DFT results

Within r2SCAN, silicon-site cadmium (CdSi) in zircon-type hafnium silicate is found to have a unpaired electrons (charge +2) of 0.0, a unpaired electrons (charge +1) of 1, a unpaired electrons (charge -1) of 1, a unpaired electrons (charge -2) of 0.0, a unpaired electrons (charge -4) of 0.0 and a local moment on the Cd atom (charge +1, in its PAW sphere) of 0.00 μB.
Selenium-site nitrogen (NSe) in MgZnSe2 (No. 115) (atomically ordered alloy) was studied in r2SCAN+rVV10, where its unpaired electrons (charge 0) equals 1 and its unpaired electrons (charge -1) equals 0.0.
Within r2SCAN+rVV10, chromium at an interstitial site (Cr_i) in Al4Sb3As (No. 215) (atomically ordered alloy) (remark: a lower state may be missing) is found to have a unpaired electrons (charge +2) of 4, a unpaired electrons (charge +1) of 5, a local moment on the Cr atom (charge +2, in its PAW sphere) of 3.43 μB and a local moment on the Cr atom (charge +1, in its PAW sphere) of 3.70 μB.
Within r2SCAN, platinum at an interstitial site (Pt_i) in MgZn3Se4 (No. 215) (atomically ordered alloy) (remark: the spin is unsure; a lower state may be missing) is found to have a unpaired electrons (charge +1) of 1, a unpaired electrons (charge 0) of 0.0 and a local moment on the Pt atom (charge +1, in its PAW sphere) of 0.37 μB.